At the r²SCAN+SOC level, FrKAg2Te2 (space group P-3m1) shows a theoretical band gap Eg of 0.7 eV.
According to HSE03, orthorhombic La2Ir2Cu (space group No. 71) has a theoretical band gap Eg of 0.0 eV.
According to HSE06+D3(BJ), 1T-HfS2 (space group No. 164) (at 1.5 GPa) has a theoretical band gap Eg of 1.6 eV. Experiment gives HfS2 (P-3m1) a band gap of 1.96 eV (n-type).
At the mTASK level, rhombohedral Zn2Mg2SeTe3 (space group No. 160) (+2% uniaxial strain along [11-20]) shows a theoretical band gap Eg of 3.0 eV.